{"compound": "NbTi2SiC4", "space_group": "P3m1", "system": "(11-20) surface, 6.5 Å film", "method": "r2SCAN+SOC", "calculated Eg [eV]": 0.0}
{"compound": "Zn4S2SeTe", "space_group": "P-4m2, #115", "system": "oxygen substitutional on sulfur (OS), 1 out of 8", "method": "HSE06", "substitution energy E_sub [eV]": -0.1}
{"compound": "SnSi5C3Ge3", "space_group": "Pmm2", "system": "B substituting for C (site 1 of 3), 1 in 12", "method": "vdW-DF-C09", "D(E) averaged from about 0.4 eV below to about 0.4 eV above EF [states/eV per atom]": 0.119}
{"compound": "Hf4SbAsP2(11-20) slab", "space_group": "P-6m2, #187", "system": "film thickness 3.7 Å", "method": "rev-vdW-DF2", "D(E) averaged from about 0.2 eV below to about 0.2 eV above EF [states/eV per atom]": 0.506}
{"compound": "Mo2Hf2C3(0 0 1) slab", "space_group": "C2/m, #12", "system": "film thickness 10.4 Å", "method": "r2SCAN", "calculated Eg [eV]": 0.0}
{"compound": "Ni6RhCo5Zr4", "space_group": "Fmmm, #69", "method": "PBEsol", "D(E) averaged from about 0.4 eV below to about 0.4 eV above EF [states/eV per atom]": 0.886, "spin polarization near the Fermi level [%]": -45.31, "largest on-site spin moment [μ_B]": 0.917, "E_mix (ref. Zr2Rh3Ni3 and Zr2Co3Ni3, both Pmmm) [meV atom⁻¹]": 3.362}
{"compound": "VWAs8", "space_group": "C2", "method": "PBEsol+DMFT", "largest lasting magnetic moment of any d shell in the paramagnetic regime [μ_B]": 0.514, "instantaneous d-shell moment (maximum over sites) [μ_B]": 1.989, "QP mass enhancement": 1.342}
{"compound": "ZrP2O6F2", "system": "neutral vacancy on the phosphorus sublattice (VP) in a sheet, 33-atom simulation cell", "method": "PBEsol", "electron affinity [eV]": 6.1}
{"compound": "Mn2Pt5Zn", "space_group": "Pbam", "method": "r2SCAN", "magnetic moment per atom [μB/atom]": 1.1}
{"compound": "Sb2OS2", "space_group": "Cmc21", "method": "rVV10", "calculated Eg [eV]": 0.5}
{"compound": "YCo2AlC", "space_group": "Cmcm", "system": "(100) surface, 3.8 Å film", "method": "HSE12s", "remark": "doubtful", "D(E) averaged from about 0.2 eV below to about 0.2 eV above EF [states/eV per atom]": 0.378}
{"compound": "Bi2Sb2STe5", "space_group": "Cm, #8", "system": "two-dimensional (2D) nanosheet, 2 ML", "method": "rev-vdW-DF2", "calculated smallest direct gap [eV]": 0.473}
{"compound": "VFe2Pd6", "space_group": "Fmmm", "method": "MACE-MPA-0 (machine-learned potential)", "volume [Å3/atom]": 14}
{"compound": "InCuPd2(1 0 0) slab", "space_group": "I4/mmm, #139", "system": "film thickness 6.1 Å", "method": "r2SCAN", "calculated Eg [eV]": 0.0}
{"compound": "PtSn3SSe7", "space_group": "P1, #1", "method": "HSE06", "calculated widest band gap in the vicinity of the Fermi level [eV]": 0.834, "calculated energy gap between occupied and unoccupied states [eV]": 0.834}
{"compound": "VTi2ZrN4(11-20) slab", "space_group": "R-3m, #166", "system": "film thickness 4.5 Å", "method": "MACE-MPA-0 (machine-learned potential)", "specific surface energy [J/m2]": 2.3}